Q: What does DFT (r2SCAN) give for RuIrNi3Al5 [Cm]?
A: The theoretical density is 7.449 g/cc, the mean nearest-neighbour distance is 2.436 Å, the a-axis length is 11.40 Å, the b is 3.977 Å, the cell length c is 7.002 Å and the lattice angle β of the conventional cell is 121.9 °.

Task: estimate the DFT-PBEsol result for Ge<sub>5</sub>S<sub>5</sub>SeSn [No. 156].
Answer: theoretical density 4.891 g/cc, mean nearest-neighbour distance 2.612 Å, a-axis length 3.824 Å, cell length c 19.34 Å and mean bond length between the Ge site and its 6 nearest neighbours 2.707 Å

Task: estimate the DFT (r2SCAN) result for Cu<sub>3</sub>Ta [No. 225].
Answer: theoretical density 11.82 g/cc, mean nearest-neighbour distance 2.569 Å, a-axis length 5.933 Å and mean bond length between the Ta site and its 8 nearest neighbours 2.569 Å

Task: estimate the rVV10 result for MoNbO<sub>6</sub>Ti [No. 156].
Answer: theoretical density 5.156 g/cc, mean nearest-neighbour distance 2.058 Å, a-axis length 2.918 Å, cell length c 14.54 Å and mean bond length between the O site and its 3 nearest neighbours 2.059 Å